gas-phase reaction SeMeI → SeMe + I by ωB97M(2)//PBE0-D3(BJ) (remark: spin-orbit coupling is treated only roughly) → bond dissociation enthalpy at 298 K 173.5 kJ/mol
the gas-phase reaction Ir(acac)(CO)2 → Ir(acac)(CO) + CO, acac: acetylacetonato by PBE0-D3(BJ) (remark: not checked against measurements) → bond dissociation enthalpy at 298 K 302.5 kJ/mol, reaction entropy at 298 K and 1 bar 164 J/(mol K)
gas-phase reaction OsCp2 → OsCp + Cp by PBE0-D3(BJ) (remark: not checked against measurements) → bond dissociation enthalpy at 298 K 644.0 kJ/mol, reaction entropy at 298 K and 1 bar 240 J/(mol K)
the gas-phase reaction YCp2(NMe2) → YCp2 + NMe2 by PBE0-D3(BJ) (remark: not checked against measurements) → bond dissociation enthalpy at 298 K 337.8 kJ/mol, reaction entropy at 298 K and 1 bar 201 J/(mol K)
gas-phase reaction GaH2(NEtMe) → GaH2 + NEtMe by ωB97M(2)//PBE0-D3(BJ) (remark: not checked against measurements) → bond dissociation enthalpy at 298 K 345.4 kJ/mol
gas-phase reaction InCl(OiPr)2 → In(OiPr)2 + Cl by ωB97M-V//PBE0-D3(BJ) (remark: not checked against measurements) → bond dissociation enthalpy at 298 K 378.0 kJ/mol, free energy change ΔG for the reaction at 298 K, 1 bar 338 kJ/mol, free energy change ΔG for the reaction at 500 K, 1 bar 310 kJ/mol, free energy change ΔG for the reaction at 700 K, 1 bar 281 kJ/mol
gas-phase reaction Co(dmap)2 → Co(dmap) + dmap, dmap: 1-dimethylamino-2-propoxo by ωB97M(2)//PBE0-D3(BJ) (remark: not checked against measurements; far from the other functionals) → bond dissociation enthalpy at 298 K 516.7 kJ/mol
gas-phase reaction AsCl2(NH2) → AsCl2 + NH2 by r2SCAN-D4//PBE0-D3(BJ) (remark: not checked against measurements) → bond dissociation enthalpy at 298 K 275.2 kJ/mol
gas-phase reaction HfCl(OMe)3 → HfCl(OMe)2 + OMe by PBE0-D3(BJ) (remark: not checked against measurements) → bond dissociation enthalpy at 298 K 472.0 kJ/mol, reaction entropy at 298 K and 1 bar 175 J/(mol K)
the gas-phase reaction TiCl3(hfac) → TiCl3 + hfac, hfac: hexafluoroacetylacetonato by ωB97M(2)//PBE0-D3(BJ) (remark: not checked against measurements) → bond dissociation enthalpy at 298 K 371.3 kJ/mol
the gas-phase reaction Hf(NMe2)3(dmp) → Hf(NMe2)3 + dmp, dmp: 3-dimethylaminopropyl by ωB97M(2)//PBE0-D3(BJ) (remark: not checked against measurements) → bond dissociation enthalpy at 298 K 373.4 kJ/mol
gas-phase reaction TaO(OiPr)3 → TaO(OiPr)2 + OiPr by CCSD(T)//PBE0-D3(BJ) (remark: not checked against measurements) → bond dissociation enthalpy at 298 K 500.2 kJ/mol
gas-phase reaction Hf(OH)4 → Hf(OH)3 + OH by r2SCAN-D4//PBE0-D3(BJ) (remark: not checked against measurements) → bond dissociation enthalpy at 298 K 524.1 kJ/mol
the gas-phase reaction Zn(acac)2(NMe3) → Zn(acac)2 + NMe3, acac: acetylacetonato by r2SCAN-D4//PBE0-D3(BJ) (remark: not checked against measurements) → bond dissociation enthalpy at 298 K 49.1 kJ/mol
the gas-phase reaction Ni(CO)3(PMe3) → Ni(CO)3 + PMe3 by ωB97M(2)//PBE0-D3(BJ) (remark: this method missed its lab check) → bond dissociation enthalpy at 298 K 183.7 kJ/mol
gas-phase reaction In(hmds)3 → In(hmds)2 + hmds, hmds: bis(trimethylsilyl)amido by PBE0-D3(BJ) (remark: not checked against measurements) → bond dissociation enthalpy at 298 K 339.0 kJ/mol, reaction entropy at 298 K and 1 bar 273 J/(mol K)
gas-phase reaction Hf(NMe2)3(NC4H8) → Hf(NMe2)3 + NC4H8, NC4H8: pyrrolidino by PBE0-D3(BJ) (remark: not checked against measurements) → bond dissociation enthalpy at 298 K 368.8 kJ/mol, reaction entropy at 298 K and 1 bar 177 J/(mol K)
gas-phase reaction WOF4(NH2Me) → WOF4 + MeNH2 by PBE0-D3(BJ) (remark: this method missed its lab check) → bond dissociation enthalpy at 298 K 110.9 kJ/mol, reaction entropy at 298 K and 1 bar 154 J/(mol K)
gas-phase reaction TiBr(OMe)3 → Ti(OMe)3 + Br by CCSD(T)//PBE0-D3(BJ) → bond dissociation enthalpy at 298 K 356.9 kJ/mol
gas-phase reaction PtF → Pt + F by CCSD(T)//PBE0-D3(BJ) (remark: not checked against measurements; spin-orbit coupling is treated only roughly; a ground state's spin is unsure) → bond dissociation enthalpy at 298 K 290.0 kJ/mol
the gas-phase reaction ZnEt2(C2H4) → ZnEt2 + C2H4 by ωB97M(2)//PBE0-D3(BJ) (remark: not checked against measurements; a ligand is only loosely held) → bond dissociation enthalpy at 298 K 12.1 kJ/mol
the gas-phase reaction B(NMe2)2 → B(NMe2) + NMe2 by r2SCAN-D4//PBE0-D3(BJ) (remark: not checked against measurements) → bond dissociation enthalpy at 298 K 335.5 kJ/mol
gas-phase reaction PtBr3 → PtBr2 + Br by CCSD(T)//PBE0-D3(BJ) (remark: not checked against measurements; spin-orbit coupling is treated only roughly; the program warned about an electronic state) → bond dissociation enthalpy at 298 K 155.8 kJ/mol
gas-phase reaction ScCl3(NCMe) → ScCl3 + MeCN, NCMe: acetonitrile by ωB97M(2)//PBE0-D3(BJ) (remark: not checked against measurements) → bond dissociation enthalpy at 298 K 135.4 kJ/mol
gas-phase reaction P(SiMe3)Cl2 → PCl2 + SiMe3 by r2SCAN-D4//PBE0-D3(BJ) → bond dissociation enthalpy at 298 K 259.1 kJ/mol
gas-phase reaction VO(OiPr)3 → V(OiPr)3 + O by ωB97M(2)//PBE0-D3(BJ) (remark: not checked against measurements; the functionals disagree widely) → bond dissociation enthalpy at 298 K 670.0 kJ/mol
gas-phase reaction SiCl2(NH2)2 → SiCl(NH2)2 + Cl by PBE0-D3(BJ) → bond dissociation enthalpy at 298 K 470.5 kJ/mol, reaction entropy at 298 K and 1 bar 147 J/(mol K)
the gas-phase reaction V(NtBu)H3 → V(NtBu)H2 + H by ωB97M(2)//PBE0-D3(BJ) (remark: not checked against measurements) → bond dissociation enthalpy at 298 K 253.2 kJ/mol
gas-phase reaction Pt(MeCp)Me3 → Pt(MeCp)Me2 + Me by PBE0-D3(BJ) (remark: not checked against measurements) → bond dissociation enthalpy at 298 K 212.5 kJ/mol, reaction entropy at 298 K and 1 bar 176 J/(mol K)
gas-phase reaction Ti(NMe2) → Ti + NMe2 by PBE0-D3(BJ) (remark: not checked against measurements; a ground state's spin is unsure) → bond dissociation enthalpy at 298 K 303.5 kJ/mol, reaction entropy at 298 K and 1 bar 135 J/(mol K)
gas-phase reaction ZrEt(NMe2)3 → ZrEt(NMe2)2 + NMe2 by r2SCAN-D4//PBE0-D3(BJ) (remark: not checked against measurements) → bond dissociation enthalpy at 298 K 350.2 kJ/mol
the gas-phase reaction SiMe3(hmds) → SiMe3 + hmds, hmds: bis(trimethylsilyl)amido by ωB97M(2)//PBE0-D3(BJ) (remark: not checked against measurements) → bond dissociation enthalpy at 298 K 462.8 kJ/mol